Computed values

r2SCAN run on rock-salt BaO [Fm3̄m] finished: ion-clamped dielectric constant = 3.88, lowest optical phonon frequency = 103 cm⁻¹, highest optical phonon frequency for q → 0 including the nonanalytic term = 404 cm⁻¹; vs experiment: electronic permittivity 3.83 (rocksalt)
r2SCAN+rVV10 run on Zn3Ti2O7 [Cmc21] finished: heat of formation = -2.49 eV atom⁻¹
r2SCAN+U run on ZnMnTeO6 [P-31c] (remark: without scattering by spins) finished: κL along a at 300 K (BTE, r2SCAN+U) = 10.06 W/m·K, lattice contribution to the thermal conductivity along b at 300 K (Peierls–Boltzmann equation, r2SCAN with a Hubbard U correction) = 10.06 W/m·K, phonon thermal conductivity in the c direction at 300 K from the BTE with r2SCAN+U force constants = 4.94 W/m·K, phonon thermal conductivity κph in the direction where it is highest, from the Boltzmann equation with r2SCAN+U at 300 K = 10.06 W/m·K, average κL at 300 K without isotope scattering (r2SCAN+U, phonon BTE) = 8.47 W/m·K
HSE06 run on GaY₃O₆ [R3̄], temperature: 300 finished: highest principal lattice thermal conductivity at 300 K from the Peierls–Boltzmann equation with the HSE06 hybrid functional = 8.43 W/m·K, average isotopically pure lattice thermal conductivity at 300 K (BTE, HSE06) = 8.05 W/m·K, relative contribution of four-phonon processes to the scattering of heat-carrying modes at 300 K, from the Boltzmann transport equation with HSE06 = 3.1 %, phonon mean free path at which the normalized cumulative κL reaches 0.5 (BTE with HSE06, T = 300 K) = 57.5 nm, HSE06 lattice thermal conductivity in the a direction at 300 K from the phonon BTE = 8.43 W/m·K, lattice thermal conductivity along the b axis at 300 K from the Boltzmann transport equation with HSE06 = 8.43 W/m·K
r2SCAN+rVV10 run on wurtzite MgTe finished: BTE-calculated LTC along the a axis at 300 K using r2SCAN = 12.61 W/m·K, b-axis lattice thermal conductivity at 300 K from the Boltzmann transport equation with r2SCAN = 12.61 W/m·K, c-axis phonon thermal conductivity κph at T = 300 K (Boltzmann transport equation, r²SCAN meta-GGA) = 15.10 W/m·K, MFP below which phonons contribute 50% of κ_lat at 300 K (r²SCAN, BTE) = 105.9 nm, average lattice thermal conductivity κL at 300 K without isotope scattering (Boltzmann transport equation, r2SCAN) = 14.02 W/m·K, fractional four-phonon contribution to the inverse lifetime of heat-carrying phonons at 300 K from Boltzmann transport theory at the r2SCAN level = 21.0 %
r2SCAN run on DyMnFe [Imma], (013) surface finished: WF = 3.41 eV
Boltzmann equation in r2SCAN, with Al's mass set to 69.7 run on painite (CaAl₉ZrO₁₈B), temperature: 300, mass of: Al, mass: 69.7 finished: coherence fraction κC/(κP + κC) at 300 K from r2SCAN BTE calculations with one element's mass modified = 15.20 %, relative weight of four-phonon processes in the scattering of heat-conducting phonons at 300 K after changing the mass of one atomic species (r2SCAN Boltzmann transport) = 5.1 %, Λ50 at 300 K (phonon BTE, r2SCAN, mass of one element changed) = 53.1 nm, BTE-calculated LTC along the a axis at 300 K using r2SCAN with one element assigned a different mass = 4.86 W/m·K, r2SCAN lattice thermal conductivity κ_lat in the b direction at 300 K from the Boltzmann transport equation with one element's mass altered = 4.86 W/m·K, c-axis lattice thermal conductivity at 300 K from the Boltzmann transport equation in r2SCAN with the atomic mass of one element altered = 7.25 W/m·K
r2SCAN run on Ba₃O₂ [I4₁md] finished: average volume per atom = 37.2 A^3/atom